DFT results

Crystal & Symmetry & System & Method & Lowest optical phonon at the zone centre (negative if imaginary) [cm⁻¹] & Mean electronic relative permittivity & Birefringence (extraordinary less ordinary index) \\
\hline
Sr3PBr3 & Pm-3m & on the lattice of Ca3PBr3 & r2SCAN & -25.73 & 4.736 & 0.000 \\